Computed values

HSEsol predicts that AlAu4GaLa2Zn2 (No. 21) (+1.8% shear deformation between [100] and [010]) has an elastic strain energy of 0.697 meV/atom and a shear stress of 0.610 GPa.